Task: estimate the r²SCAN result for cubic Ag2CaIn [Fm-3m, cubic].
Answer: average volume per atom 21 Å^3/atom

Task: estimate the r²SCAN+rVV10 result for monoclinic C16H16N2O2S2 [C2/c, monoclinic].
Answer: average volume per atom 10 Å^3/atom

Q: What does r²SCAN give for orthorhombic F3Gd2N [Ibam, orthorhombic]?
A: The mean net atomic charge of Gd from Bader analysis is 2.11 e, the mean net atomic charge of N from Bader analysis is -1.75 e and the mean net atomic charge of F from Bader analysis is -0.82 e.

Task: estimate the r²SCAN+rVV10 result for monoclinic AmS4Tl5 [C2/m, monoclinic].
Answer: electronic DOS at the Fermi energy 0.20 per eV per atom

Q: What does r²SCAN give for rhombohedral Co3Si7Sr [R-3c, rhombohedral]?
A: The small-sphere absorption in water over the 400–700 nm range is 8.3 μm²/μm³ and the small-sphere absorption in water over the 700–1350 nm range is 3.1 μm²/μm³.

Q: What does r²SCAN give for tetragonal Ga2MgSrZn [I-4m2, tetragonal]?
A: The imaginary dielectric function ε2 (interband only) at 3 eV is 11 and the imaginary dielectric function ε2 (interband only) at 5 eV is 4.4.

Q: What does r²SCAN+U give for rhombohedral AsLi2Ni3O8 [R-3, rhombohedral]?
A: The formation energy relative to the convex hull is 23 meV/atom and the mass per unit volume is 4.87 g/cm³.

Task: estimate the r²SCAN+rVV10 result for orthorhombic AgCs2MnSe4 [Fddd, orthorhombic].
Answer: EFG tensor eigenvalue Vzz for Mn 0.59 ×10²¹ V/m², quadrupole asymmetry parameter for manganese 0.23, absolute value of eQV_zz/h at the manganese nucleus 4.73 MHz, highest NQR transition frequency for Mn 1.40 MHz, EFG tensor eigenvalue Vzz for Se -17.8 ×10²¹ V/m² and quadrupole asymmetry parameter for selenium 0.84

Task: estimate the r²SCAN result for cubic CdF6K2Li [Fm-3m, cubic].
Answer: CIELAB lightness 29, a* value -3, CIELAB b* (+ yellow, − blue) -8 and C*ab 9

Task: estimate the r²SCAN result for tetragonal CuMo2Ni6 [P4_2/mnm, tetragonal].
Answer: absolute value of eQV_zz/h at the copper nucleus 3.73 MHz and highest NQR transition frequency for Cu 1.88 MHz

Q: What does r²SCAN give for ThRh [Cmcm]?
A: The EFG tensor eigenvalue Vzz for Th is -10.3 ×10²¹ V/m², the quadrupole asymmetry parameter for thorium is 0.35, the absolute value of eQV_zz/h at the thorium nucleus is 771 MHz, the highest NQR transition frequency for Th is 226 MHz, the EFG tensor eigenvalue Vzz for Rh is -12.2 ×10²¹ V/m² and the quadrupole asymmetry parameter for rhodium is 0.41.

Q: What does r²SCAN+U+rVV10 give for monoclinic Br5FeNaTl [C2/c, monoclinic]?
A: The EFG tensor eigenvalue Vzz for Fe is -1.60 ×10²¹ V/m² and the quadrupole asymmetry parameter for iron is 0.74.

Task: estimate the r²SCAN result for orthorhombic Hf2O [Pnnm, orthorhombic].
Answer: small-sphere absorption in water over the 400–700 nm range 15 μm²/μm³ and small-sphere absorption in water over the 700–1350 nm range 5.9 μm²/μm³

Q: What does r²SCAN+rVV10 give for NiTeSe4 [C2/m]?
A: The magnetic moment per atom is 0.0 μB/atom.

Q: What does r²SCAN+U shifted to the HSE06 gap give for orthorhombic BaLa2O5V [Immm, orthorhombic]?
A: The calculated optical absorption onset relative to Eg is 0.14 eV, the photon energy hν at the 10 per micron onset of direct absorption is 1.83 eV, the direct optical absorption coefficient α at λ = 589 nm is 15 per μm and the limiting efficiency of a 0.5-micrometre-thick solar cell based on the direct absorption spectrum is 27.2 %.

Task: estimate the HSE result for rhombohedral Ce6O12Pa [R-3, rhombohedral].
Answer: largest magnitude of the magnetisation integrated over one Ce-centred atomic sphere 0.78 μB

Task: estimate the HSE result for NaRuBr6 [P42/m].
Answer: calculated energy gap 1.1 eV

Q: What does r²SCAN give for cubic Ba4F19Mg6 [I23, cubic]?
A: The formation energy per atom is -3.9 eV atom⁻¹.

Q: What does r²SCAN give for Sr2CuRhO6 [I4/m]?
A: The reflectivity for light of wavelength 450 nm is 14 %, the reflectivity for light of wavelength 550 nm is 39 %, the reflectivity for light of wavelength 633 nm is 45 % and the reflectivity for light of wavelength 650 nm is 44 %.

Q: What does r²SCAN give for tetragonal Cu4Se4Zr [I-42m, tetragonal]?
A: The n(Cu 3d) per atom summed over filled states is 9.8, the band center ε_3d − E_VBM of occupied Cu states is -1.94 eV, the n(Zr 4d) per atom summed over filled states is 3.1, the band center ε_4d − E_VBM of occupied Zr states is -3.09 eV, the n(Se 4p) per atom summed over filled states is 4.7 and the band center ε_4p − E_VBM of occupied Se states is -3.49 eV.

Task: estimate the r²SCAN result for Ca2NpS4 [Pbam].
Answer: size of the spin moment per neptunium atom with spin-orbit interaction included 2.77 μB and total spin moment (SOC included) 2.87 μB per formula unit

Q: What does r²SCAN give for orthorhombic AgGa3 [Pmm2, orthorhombic]?
A: The real part of the dielectric function at 633 nm is -29 and the Im(ε) at 633 nm is 40.

Task: estimate the r²SCAN result for monoclinic Au2Ga5Sr [C2/m, monoclinic].
Answer: imaginary dielectric function ε2 (interband only) at 3 eV 14 and imaginary dielectric function ε2 (interband only) at 5 eV 4.1

Q: What does r²SCAN give for tetragonal Ir2Ti3Zn [P4/mmm, tetragonal]?
A: The DOS(EF) (with SOC) is 0.90 per eV per atom and the cohesive energy with SOC is 5.37 eV atom⁻¹.

Q: What does r²SCAN give for orthorhombic Na3O2Tl [Pnma, orthorhombic]?
A: The formation energy relative to the convex hull is 0.0 meV/atom, the cohesion energy is 3.08 eV atom⁻¹, the mass per unit volume is 4.97 g/cm³ and the spin-orbit-corrected formation energy per atom is -1.240 eV atom⁻¹.

Task: estimate the r²SCAN result for tetragonal Ag6GeMg [P4/mmm, tetragonal].
Answer: average volume per atom 17 Å^3/atom

Q: What does r²SCAN+rVV10 give for tetragonal Br4KRbSn [I4mm, tetragonal]?
A: The closest Sn–Br contact distance is 2.85 Å, the closest K–Br contact distance is 3.19 Å and the closest Rb–Br contact distance is 3.29 Å.

Q: What does r²SCAN give for orthorhombic Be3Ga2Nb3 [Cmcm, orthorhombic]?
A: The imaginary dielectric function ε2 (interband only) at 3 eV is 14 and the imaginary dielectric function ε2 (interband only) at 5 eV is 13.

Q: What does r²SCAN+U give for PuP2IO8 [C2/m]?
A: The calculated energy gap is 0.7 eV.

Q: What does r²SCAN give for LaPd7Bi2 [I4/mmm]?
A: The La 5d partial density of states at the Fermi level per eV per La atom is 0.38, the La 4f partial density of states at the Fermi level per eV per La atom is 0.024, the Pd 4d partial density of states at the Fermi level per eV per Pd atom is 0.16, the Bi 6s partial density of states at the Fermi level per eV per Bi atom is 0.046 and the Bi 6p partial density of states at the Fermi level per eV per Bi atom is 0.49.

Task: estimate the r²SCAN+U result for SrLaMnFeO6 [Cm].
Answer: n(Fe 3d) per atom summed over filled states 5.6, band center ε_3d − E_VBM of occupied Fe states -5.95 eV, n(O 2p) per atom summed over filled states 5.0 and band center ε_2p − E_VBM of occupied O states -2.63 eV

Q: What does r²SCAN give for MgPt3O6 [Cmmm]?
A: The calculated energy gap is 0.5 eV.